## K2SiSb2 (space group Ibam)
r²SCAN+rVV10 results
magnetization M: 0.00 μ_B/atom

## maslovite (BiPtTe)
anisotropic Eliashberg theory in PBEsol results
superconducting critical temperature T_c (anisotropic Migdal–Eliashberg): 1.3 K
measured: BiPtTe (pyrite type): superconducting temperature = 1.15 K

## Ta2NbAlB8 (space group P6/mmm)
r²SCAN results
cell volume per atom: 9.0 Å^3/atom

## rock-salt SrO (space group Fm-3m)
HSE results
calculated minimum direct band gap: 4.88 eV
ρ_calc: 5.03 g/cc
decomposition energy (negative if stable): -777 meV atom⁻¹
measured: smallest direct gap = 5.79 eV (NaCl structure, 2 K, at X), density = 5.1 g/cm³ (cubic, 298 K)

## SnO2 (space group Pnma)
r²SCAN+rVV10 results
ρ_calc: 6.51 g/cc
decomposition energy (negative if stable): 110 meV atom⁻¹
E_coh: 4.90 eV/atom
measured: SnO2 (P42/mnm): cohesive energy = 1381.1 kJ/mol (standard enthalpy of atomisation at 298 K); SnO2 (cassiterite (rutile type), P42/mnm): density = 6.8 g/cm³

## PbHfO3 (space group R3m)
r²SCAN results
electronic dielectric constant: 5.37
frequency of the softest optical mode at the Brillouin-zone center: 71 cm⁻¹
highest optical phonon frequency for q → 0 including the nonanalytic term: 677 cm⁻¹
mean infrared-active phonon frequency: 90 cm⁻¹

## Ca4GeSeS4 (space group Pmn21)
r²SCAN results
E_f: -1.97 eV/atom

## LiBiO2 (space group Pmn21)
r²SCAN results
magnetization M: 0.00 μ_B/atom

## ScNb3WSe8 (space group P63/mmc)
r²SCAN, of the electrons alone, at long wavelengths results
refractive index (RI): 3.816
n_max − n_min: 1.043

## RbAuS2 (space group P4/mbm)
r²SCAN+rVV10 results
E_f: -0.70 eV/atom

## Re2SeS3 (space group P-1)
r²SCAN results
E_f: -0.61 eV/atom

## Mg2P2Se6 (space group P-31m), temperature: 300, carriers: holes, doping: 19
AMSET in r²SCAN with spin-orbit coupling results
μ_h (AMSET, 300 K): 40 cm²/(V s)
S (AMSET, p = 10¹⁹ cm⁻³, T = 300 K): 334 μV K⁻¹
p-type PF_max (AMSET, 300 K): 12.2 μW/(cm K²)

## Y3Rh3Ga8 (space group Immm)
r²SCAN results
E_f: -0.78 eV/atom

## Na4CaBi2 (space group R-3m)
r²SCAN, of the electrons alone results
n_max − n_min: 0.039
refractive index (RI): 3.158

## Rb3V5O14 (space group P31m)
r²SCAN+rVV10 results
E_f: -2.58 eV/atom

## Yb2InGe2 (space group P4/mbm)
a learned potential, Reuss's bound at 300 K, on a structure that the potential relaxed and DFT didn't results
Reuss bulk modulus at 300 K from a machine-learning interatomic potential: 46.4 GPa

## Tl2IBr (space group Amm2)
r²SCAN+rVV10 results
magnetization M: 0.00 μ_B/atom

## Nb2Sn (space group Pnma), element: Sn
a learned potential, harmonic, on a structure that the potential relaxed and DFT didn't results
MLIP-predicted lowest ω_opt(Γ) (< 0 if imaginary): 91 cm⁻¹
highest Γ-point phonon frequency without LO-TO splitting (machine-learning potential): 234 cm⁻¹
lowest cell-doubling zone-boundary phonon frequency (MLIP, imaginary modes shown as negative): 50 cm⁻¹
wavenumber of the largest imaginary mode from a machine-learned force field (written as negative, 0 if absent): 0 cm⁻¹
maximum phonon frequency (machine-learning potential): 244 cm⁻¹
⟨ω_ph⟩ (ML potential): 167 cm⁻¹

## PtGaGe (space group F-43m)
r²SCAN results
ρ_calc: 10.55 g/cc
decomposition energy (negative if stable): -1 meV atom⁻¹
E_coh: 4.62 eV/atom
density of states at the Fermi energy: 0.31 per eV per atom

## ZnMoO4·H2O (space group P-1)
GGA-PBEsol results
ρ_calc: 3.88 g/cc

## ScO(OH) (space group Cmc21)
r²SCAN+rVV10 results
ρ_calc: 3.10 g/cc
decomposition energy (negative if stable): 15 meV atom⁻¹
measured: ScO(OH) (orthorhombic, Cmcm): density = 3.02 g/cm³

## MnI2 (space group I-42d)
r²SCAN+rVV10 results
max. atomic moment: 4.38 Bohr magnetons
spontaneous magnetization: 0.00 T
energy gain of the FM state over the most stable alternative spin configuration: -63.3 meV per magnetic atom
measured: MnI2 (trigonal, P-3m1): ordered moment = 4.6 μB (for Mn, 1.3 K)

## LiW2N4H3 (space group R3m)
vdW-DF3-opt2 results
calculated minimum direct band gap: 1.57 eV

## BePtSe2 (space group P42/mmc), temperature: 300
Boltzmann equation in PET-MAD, on a structure that the potential relaxed and DFT didn't results
coherence fraction κ_C/κ_L at 300 K (MLIP, BTE): 0.0 %
four-phonon scattering fraction for heat-carrying phonons at 300 K (BTE, MLIP): 7 %
mean free path above which phonons carry half of the heat at 300 K (Boltzmann transport, machine-learned potential): 170.7 nm

## NH4NaI2 (space group P-42m)
r²SCAN+rVV10 results
magnetization M: 0.00 μ_B/atom

## AgZnAl (space group Pnma)
PBEsol, quasi-harmonic to first order results
direction-averaged linear CTE at 300 K from PBEsol: 21.5 ×10⁻⁶ K⁻¹
thermodynamic Gruneisen parameter γ_th from PBEsol at T = 300 K: 2.40
thermal pressure coefficient αK_T at 300 K (PBEsol): 6.13 MPa/K

## RaS (space group Cmcm)
a calculation of masses (PBEsol's bands fitted to HSE06's, without spin-orbit coupling) results
HSE06 Fermi surface complexity factor for electrons: 1.1
conduction-band DOS effective mass from HSE06: 0.51 m_e
m_e* (HSE06, lightest direction): 0.33 m_e
effective mass m* of electrons along the axis of largest mass from the HSE06 hybrid functional: 0.90 m_e
HSE06 minimum direct CB1–CB2 splitting near the CBM: 0.44 eV
assured HSE06 conduction-band complexity factor: 1.1

## LiCoAs (space group P4/nmm)
r²SCAN, from the Fermi surface results
⟨ħω_p⟩: 3.15 eV

## Sn3Mo4Te8Cl6 (space group P312)
r²SCAN+rVV10 results
E_f: -0.63 eV/atom

## PbSO3 (space group R3m)
r²SCAN results
magnetization M: 0.00 μ_B/atom

## TbH2 (space group Fm-3m)
GGA-PBEsol results
isochoric thermal pressure coefficient γ_V at 300 K calculated with PBEsol: 1.64 MPa/K
absolute value of the mean linear thermal expansion coefficient at 300 K (PBEsol): 6.7 ×10⁻⁶ K⁻¹

## Y2Zn2In (space group P4/mbm), wavelength: 300, thickness: 10
PBE, from the optical spectrum results
intraband plasma frequency: 3.58 eV